Calculated properties

The initial uptake of MoCl5 after the inhibitor pyridine (100 Pa; a layer with a one-molecule gap in each cell wherever it stays) on clean Mo(110) vs. amorphous SiO₂ with 4.1 OH/nm² (at 10 Pa precursor) was studied in transition-state theory on optB88-vdW//r2SCAN+rVV10 (no better than guessing on published processes) (remark: r2SCAN+rVV10 missed its lab check on sticking probabilities; first steps on ideal surfaces, not a film's selectivity; one patch of a glass that a learned potential made; the limits are for a further step that takes 1 s or no time; the slab has a lower form; this approach missed its lab check on selectivity; uptake on Mo(110) may be too high; uptake on SiO2 may be too low), where its log10 uptake-rate ratio, Mo(110) over SiO₂, at 550 °C (lower bound) equals -1.7 and its log10(uptake rate on Mo(110) / uptake rate on SiO₂) at 550 °C, upper limit equals 1.0.